At the r2SCAN+rVV10 level, Cs4GeTe4 in P-43n shows a K_0 of 14 GPa.
According to r2SCAN meta-GGA, the (10-11) face of Mg2BeN2 in R-3m has an E_vac − E_VBM of 4.28 eV.